First-principles data

crystal, case, functional, remark, "W 4f7/2 binding energy (referenced to the Fermi level, calibrated to one measured line) [eV]", ΔEB(W 4f7/2) relative to the substrate line [eV], initial-state component of the W 4f7/2 binding energy shift with respect to the substrate line [eV], "W 4f7/2 XPS shift due to final-state effects, measured from the substrate's own peak [eV]"
bare (110)-oriented tungsten surface, "surface W atom (bonded to 10 W, and to 2 C and O of the adsorbate; 0.1 Å above the adsorbate-free surface's top heavy atom) beside the adsorbed product of the step CCTBA → CO* + C11H10Co2O5* (CCTBA dissociates at its Co-C bond), 0.88 nm⁻² coverage", r2SCAN ΔSCF on r2SCAN+rVV10 geometries, "its lab check passed, but had no case like this; the product may have lower forms", 31.55, 0.15, 0.31, -0.16